First-principles data

Crystal	Space group	Case	Functional	Remark	dE_m/dε for in-plane biaxial strain, (001) plane (ε > 0 in tension) [meV/%]	Lowest (signed) strain coefficient of the migration energy among orientations, under uniaxial tension along [100] [meV/%]	Largest (most positive) strain coefficient of the migration energy among orientations, under uniaxial tension along [100] [meV/%]
zinc monoxide	-	Fe interstitial migration, path: the lowest for long-range travel within one plane, charge +2	r2SCAN meta-GGA	a rival form or path lies close; the supercell may bias an open shell's anisotropy; not checked against measurements	-19	-24	14
anatase titanium(IV) oxide	-	Cr interstitial migration, path: the lowest for long-range travel, charge +3	DFT (PBEsol)	a rival form or path lies close; the supercell may bias an open shell's anisotropy; not checked against measurements	69	-25	82
rhombohedral LaAlO3	R-3c	Ru migration by the interstitial mechanism, path: the lowest for long-range travel, charge +1	DFT (PBEsol)	rough, as the host's stress is far from linear; a rival form or path lies close; the supercell may bias an open shell's anisotropy; an unconfirmed saddle; depends on the cell's size; not checked against measurements	63	-95	176
gallium mononitride	-	Mo interstitial migration, path: the lowest for long-range travel within one plane, charge +2	r2SCAN meta-GGA	a rival form or path lies close; the supercell may bias an open shell's anisotropy; not checked against measurements	-30	-45	22